First-principles data

tungsten vanadium carbide WV3C4 (Amm2, orthorhombic), lattice fixed to that of WSi3C4 by r2SCAN => average nearest-neighbor distance 1.923 Å, mean distance between the vanadium site and the 4 closest atoms 1.919 Å
Cd2SSe3Zn2 (P3m1, trigonal) by PBEsol => lowest ω_opt(Γ) (< 0 if imaginary) 28.51 cm⁻¹
Y-Ru-Au compound Y3Ru2Au (P4/mmm, tetragonal), under uniaxial strain of +3% in the [100] direction by r²SCAN-L => atomic volume 21.1 Å3/atom
silver lithium lanthanum phosphide AgLi2LaP2 (P-3m1, trigonal), under uniaxial strain of +1.5% in the [0001] direction by GW (G₀W₀@r²SCAN) => theoretical VBM–CBM gap 0.63 eV
potassium rhodium oxide KRhO2 (P-3m1, trigonal) by r2SCAN => theoretical Eg (direct) 2.067 eV
BaMn2Sb2 (I4/mmm) by HSE06 (remark: not the ground state; doubtful: it relaxed to a cell whose proportions differ from the given one's by over 8%) => magnetic moment per atom 1.98 μB per atom
rubidium cadmium bromide Rb2CdBr4 (I4/mmm, tetragonal) by HSE06 => enthalpy of formation -1.56 eV per atom
Cd4SeTe3 (Cmmm, orthorhombic) by PBEsol => enthalpy of formation -0.30 eV per atom
GeSi5Ta2V (C2, monoclinic) by PET-OMat-S (machine-learned potential) => atomic volume 14.4 Å3/atom
Al4C2SSe (I-4, tetragonal) by evGW0@r²SCAN => theoretical VBM–CBM gap 2.57 eV
CS2 (R-3c, rhombohedral), external pressure of 4 GPa by rVV10 => lowest ω_opt(Γ) (< 0 if imaginary) 30.39 cm⁻¹
GePb3Sn4 (Pmm2, orthorhombic) by PET-OMat-S (machine-learned potential) => VRH shear modulus G 13.45 GPa, VRH Young's modulus 35.45 GPa, ν_VRH 0.318, longitudinal sound velocity vl (polycrystalline) 2.788 km s⁻¹, polycrystalline shear wave velocity 1.442 km s⁻¹, θD from elastic constants 143.6 K
niobium gallium phosphide Nb2GaP (R-3m, rhombohedral) by HSE12 => theoretical VBM–CBM gap 0.00 eV
Ti-Mo-Co compound TiMo2Co (Imm2, orthorhombic) by MACE-MPA-0 (machine-learned potential) => enthalpy of formation -0.02 eV per atom
barium lanthanum tantalum oxide Ba2LaTaO6 (R-3, rhombohedral) by MACE-MPA-0 (machine-learned potential) (remark: doubtful: the cell's symmetry or starting geometry may have kept it from a lower structure) => lowest ω_opt(Γ) (< 0 if imaginary) 26.88 cm⁻¹
V2CuAl (P4/mmm) by AM05 => enthalpy of formation -0.14 eV per atom